DFT results

Compound; System; Method; Remark; Enthalpy at 298 K relative to the separated reactants [kJ/mol]
reactant adduct in the vapor-phase ligand-exchange step WF6 + Al(C2H5)3 → W(C2H5)F5 + Al(C2H5)2F; spin singlet; ωB97M-V//ωB97X-D3(BJ); not checked against measurements; -20.4
an intermediate of the gas-phase ligand exchange TiF4 + Al(CH3)2Cl → TiClF3 + Al(CH3)2F; singlet, with both the old and the new bonds; PW6B95-D3(BJ)//ωB97X-D3(BJ); not checked against measurements; -87.9
pre-reactive complex for the protonolysis reaction NbF5 + HCOOH → Nb(HCOO)F4 + HF in the gas phase; spin singlet; PBE0-D3(BJ)//ωB97X-D3(BJ); not checked against measurements; -90.9
complex of TaCl4 with CH3Cl produced in the gas-phase abstraction reaction between TaCl5 and CH3; spin-1/2 state; PBE0-D3(BJ)//ωB97X-D3(BJ); "not checked against measurements; strong spin-orbit coupling is left out"; -33.4
product complex of the gas-phase reaction Zr(N(CH3)2)4 + cyclo[NHSiH2NHSiH2] → Zr(cyclo[NSiH2NHSiH2])(N(CH3)2)3 + HN(CH3)2; "singlet; second reactant: a molecular model of a silazane ring of two Si; surface modeled: silicon nitride"; ωB97M-V//ωB97X-D3(BJ); "not checked against measurements; a structure keeps a stray imaginary mode"; -97.9
the reactant complex of the gas-phase ligand exchange MoH2Cp2 + AlH3 → MoH3Cp + AlH2Cp; singlet; PW6B95-D3(BJ)//ωB97X-D3(BJ); not checked against measurements; -101.1
the product complex of the gas-phase protolysis Ni(CH2CHCH2)2 + CH3OH → Ni(CH2CHCH2)(CH3O) + CH3CHCH2; singlet; PW6B95-D3(BJ)//ωB97X-D3(BJ); not checked against measurements; -7.8
product complex of the gas-phase reaction RuCp2 + SiF(OSiH3)3 → RuCpF + Si(OSiH3)3(cyclo[CHCHCHCHCH]); "singlet; second reactant: a molecular model of a fluoride; surface modeled: silica"; PW6B95-D3(BJ)//ωB97X-D3(BJ); not checked against measurements; 206.1
reactant complex of the gas-phase abstraction Cu(iPr-amd) + H → Cu(CH3CH(CH3)NC(CH3)NC(CH3)CH3) + H2; "doublet; iPr-amd: N,N'-diisopropylacetamidinate"; PBE0-D3(BJ)//ωB97X-D3(BJ); not checked against measurements; -191.5
reactant adduct in the vapor-phase ligand-exchange step TaF5 + AlH(CH3)2 → TaHF4 + Al(CH3)2F; spin singlet; r2SCAN-D4//ωB97X-D3(BJ); not checked against measurements; -107.7
MoO2(CH3)I···Al(CH3)2I product complex formed by gas-phase ligand exchange between MoO2I2 and Al(CH3)3; spin singlet; r2SCAN-D4//ωB97X-D3(BJ); not checked against measurements; -111.9
product complex of the gas-phase protolysis CoCp2 + HI → CoCpI + CpH; spin-1/2 state; PBE0-D3(BJ)//ωB97X-D3(BJ); not checked against measurements; -52.1
reactant complex of the gas-phase reaction MoF6 + cyclo[NHSiH2NHSiH2] → Mo(cyclo[NSiH2NHSiH2])F5 + HF; "singlet; second reactant: a molecular model of a silazane ring of two Si; surface modeled: silicon nitride"; r2SCAN-D4//ωB97X-D3(BJ); "not checked against measurements; a structure keeps a stray imaginary mode"; -33.0
gas-phase ligand-exchange intermediate (reactants Ni(CH2CHCH2)2 + AlCl3, products Ni(CH2CHCH2)Cl + Al(CH2CHCH2)Cl2); singlet, both breaking and forming bonds present; r2SCAN-D4//ωB97X-D3(BJ); not checked against measurements; -103.6
gas-phase ligand-exchange intermediate (reactants NbBr5 + AlI3, products NbBr4I + AlBrI2); singlet, both breaking and forming bonds present; PBE0-D3(BJ)//ωB97X-D3(BJ); not checked against measurements; -90.8
pre-reactive complex for gas-phase ligand exchange between AlCl3 and SiH3N(CH3)2 to give Al(N(CH3)2)Cl2 and SiH3Cl; spin singlet; ωB97M-V//ωB97X-D3(BJ); not checked against measurements; -157.9
reactant complex of the gas-phase ligand exchange SiH3N(CH3)2 + AlI3 → SiH3I + Al(N(CH3)2)I2; spin singlet; PW6B95-D3(BJ)//ωB97X-D3(BJ); not checked against measurements; -143.7
reactant complex (RC) of the oxidative addition Ru(CH2CHCHCH2)(CO)2(g) + SiH2Cl2(g) → RuH(CH2CHCHCH2)(SiHCl2)(CO)2(g); spin singlet; r2SCAN-D4//ωB97X-D3(BJ); not checked against measurements; -51.8
reactant complex of the gas-phase reaction CH3C(O)OH + Si(NH2)4 → NH3 + Si(NH2)3(OC(O)(CH3)); "singlet; second reactant: a molecular model of an amino group; surface modeled: silicon nitride"; ωB97M-V//ωB97X-D3(BJ); not checked against measurements; -45.6
the reactant complex of the gas-phase silylation MoCl4 + Si2H6 → Mo(SiH3)Cl3 + SiH3Cl; triplet; PW6B95-D3(BJ)//ωB97X-D3(BJ); not checked against measurements; -18.0
reactant complex (RC) for the abstraction BCl3(g) + SiH3(g) → BCl2(g) + SiH3Cl(g); spin-1/2 state; ωB97M-V//ωB97X-D3(BJ); not checked against measurements; -22.6
gas-phase ligand-exchange intermediate (reactants MoO2I2 + AlCl3, products MoO2ClI + AlCl2I); singlet, both breaking and forming bonds present; PW6B95-D3(BJ)//ωB97X-D3(BJ); not checked against measurements; -44.9
complex of MoOCl3 with CH3Cl produced in the gas-phase abstraction reaction between MoOCl4 and CH3; spin-1/2 state; PW6B95-D3(BJ)//ωB97X-D3(BJ); not checked against measurements; -199.0
MoH(O)F3···AlH2F product complex formed by gas-phase ligand exchange between MoOF4 and AlH3; spin singlet; PBE0-D3(BJ)//ωB97X-D3(BJ) (ωB97X-V for some structures); not checked against measurements; -232.0
reactant complex of the gas-phase reaction Hf(CH3O)3Cp + Si(OH)(NH2)3 → Hf(OSi(NH2)3)(CH3O)3 + CpH; "singlet; second reactant: a molecular model of a silanol on nitride; surface modeled: silicon nitride"; ωB97M-V//ωB97X-D3(BJ); not checked against measurements; -69.3
ReHCl4···SiH3SiH2Cl product complex formed by gas-phase ligand exchange between ReCl5 and Si2H6; S = 1; PBE0-D3(BJ)//ωB97X-D3(BJ); "not checked against measurements; strong spin-orbit coupling is left out"; -60.3
reactant adduct in the vapor-phase ligand-exchange step MoO2I2 + AlCl3 → MoO2ClI + AlCl2I; spin singlet; PW6B95-D3(BJ)//ωB97X-D3(BJ); not checked against measurements; -105.5
product complex for the gas-phase silylation reaction TaCl5 + Si2Cl6 → Ta(SiCl3)Cl4 + SiCl4; spin singlet; PW6B95-D3(BJ)//ωB97X-D3(BJ); not checked against measurements; 1.8
gas-phase intermediate on the protolysis route from TiI4 + N2H4 to Ti(NH2NH)I3 + HI; multiplicity = 1, with the newly formed Ti-N bond, the pre-existing H-N bond and no other reacting bond; r2SCAN-D4//ωB97X-D3(BJ); not checked against measurements; -34.9
product-side complex in the gas-phase protolytic ligand exchange Pt(CH2CHCH2)2 + CH3OH → Pt(CH2CHCH2)(CH3O) + CH3CHCH2; spin singlet; r2SCAN-D4//ωB97X-D3(BJ); not checked against measurements; -25.5
the reactant complex of the gas-phase reaction CoCp(CO) + Si(OH)(OSiH3)3 → CoH(OSi(OSiH3)3)Cp(CO); "triplet; second reactant: a molecular model of a lone silanol; surface modeled: silica"; r2SCAN-D4//ωB97X-D3(BJ); not checked against measurements; -44.0
pre-reaction complex of the gas-phase reaction Si(OCH3)3(CH2CH2CH3) + Si(OH)(NH2)3 → Si(NH2)3(OSi(OCH3)2(CH2CH2CH3)) + CH3OH; "singlet; second reactant: a molecular model of a silanol on nitride; surface modeled: silicon nitride"; PW6B95-D3(BJ)//ωB97X-D3(BJ); not checked against measurements; -30.1